Simulation summary

1. Ti3Nb3Al2C4 (P3m1), Hg substituting for Al (next to 6 Al and 6 Nb), 25% Hg: WC density of states within about 0.4 eV of the Fermi level 0.363 states/eV per atom
2. CoPdGe2 (100) surface (Pmn21), 5.1-Å-thick slab: r2SCAN (remark: doubtful: it includes the strain energy of another functional's geometry) surface energy 1.47 J/m2